Within PBEsol on HSE06 geometries, the (v<sub>Si</sub>–O<sub>i</sub>) defect complex in β-Si<sub>3</sub>N<sub>4</sub> [No. 176] (charge +3, spin 1/2, about C1 symmetry, nucleus: N with 1 N at 1.35 Å and 2 Si at 1.79 to 1.89 Å, 1.35 Å from the atom with the most spin) is found to have an isotropic hyperfine parameter A<sub>iso</sub> of ¹⁴N of 4.09 MHz, an axial part b of the ¹⁴N hyperfine interaction (A∥ = a<sub>iso</sub> + 2b) of 12.0 MHz, a ¹⁴N NQCC of 4.77 MHz and a Voronoi atomic spin population ρ of 0.228 electrons.